First-principles data

Task: estimate the DFT (PBE) result for LaBiAl2O6 (R32) (+1.5% biaxial strain in the (0001) plane).
Answer: lattice parameter a 5.494 Å, lattice parameter c 13.05 Å, crystallographic density D_x 7.271 g cm⁻³, average nearest-neighbour interatomic distance 2.045 Å, shortest bond length from Al to its first coordination sphere 1.939 Å and distance from aluminum to the furthest atom in its first coordination sphere 1.953 Å

Q: What does DFT (PBEsol) give for GeSc2Se2Te2 (I-4m2)?
A: The lattice parameter a is 5.588 Å, the lattice parameter c is 11.41 Å, the crystallographic density D_x is 5.365 g cm⁻³, the average nearest-neighbour interatomic distance is 2.767 Å, the shortest bond length from Ge to its first coordination sphere is 2.797 Å and the distance from germanium to the furthest atom in its first coordination sphere is 2.889 Å.

Task: estimate the DFT-LDA result for a 2D form of CdTeMoO6.
Answer: lattice parameter a 5.169 Å, average nearest-neighbour interatomic distance 1.842 Å, thickness between the outermost atoms 7.620 Å, shortest bond length from Mo to its first coordination sphere 1.687 Å and distance from molybdenum to the furthest atom in its first coordination sphere 1.841 Å

Q: What does DFT (PBE) give for W6PdZn (P4/mmm) (-0.8% uniaxial strain along [110])?
A: The lattice parameter a is 4.004 Å, the lattice parameter c is 7.799 Å, the crystallographic density D_x is 16.93 g cm⁻³, the average nearest-neighbour interatomic distance is 2.788 Å, the shortest bond length from Zn to its first coordination sphere is 2.782 Å and the distance from zinc to the furthest atom in its first coordination sphere is 2.838 Å.

Task: estimate the PBE+U result for Ag6CuVF12 (R-3).
Answer: lattice parameter a 9.863 Å and lattice parameter c 11.21 Å

Task: estimate the DFT (PBEsol) result for La5N4Sb (C2/m) (-1% biaxial strain in the (010) plane).
Answer: lattice parameter a 12.18 Å, lattice parameter b 3.710 Å, lattice parameter c 10.77 Å, crystallographic density D_x 6.681 g cm⁻³, average nearest-neighbour interatomic distance 2.538 Å and shortest bond length from N to its first coordination sphere 2.389 Å

Q: What does DFT (PBEsol) give for Cd5S4Te (R3m)?
A: The lattice parameter a is 4.210 Å, the lattice parameter c is 51.80 Å, the crystallographic density D_x is 5.123 g cm⁻³, the average nearest-neighbour interatomic distance is 2.549 Å, the shortest bond length from Te to its first coordination sphere is 2.735 Å and the distance from tellurium to the furthest atom in its first coordination sphere is 2.803 Å.

Q: What does DFT (PBEsol) give for HfNb2VO8 (Cmmm)?
A: The lattice parameter a is 6.660 Å, the lattice parameter b is 6.756 Å, the lattice parameter c is 6.076 Å, the crystallographic density D_x is 6.599 g cm⁻³, the average nearest-neighbour interatomic distance is 2.006 Å and the shortest bond length from O to its first coordination sphere is 1.986 Å.